Q: What does HSE06+D3(BJ) give for an O vacancy with 2 La in place of 2 Hf beside it near the interface of amorphous HfO2 on monolayer MoS2 (1.1 Å into the a-HfO2 from interface 1) (remark: one site in one model; shallow levels aren't counted; the defect moves or rebonds away from this site; a nearby site is lower; a lower state of another sort isn't counted; includes a wider rearrangement of the stack)?
A: The stable charge with the Fermi level at the VBM of monolayer MoS2 is 2 e and the stable charge with the Fermi level at the CBM of monolayer MoS2 is 0.00 e.

Q: What does TASK give for an S vacancy with added NH near the interface of amorphous Al2O3 on monolayer MoS2 (1.5 Å into the monolayer MoS2 from interface 1) (remark: one site in one model; shallow levels aren't counted; the passivant doesn't stay bonded at the defect)?
A: The stable charge with the Fermi level at the VBM of monolayer MoS2 is 2 e and the stable charge with the Fermi level at the CBM of monolayer MoS2 is 0.00 e.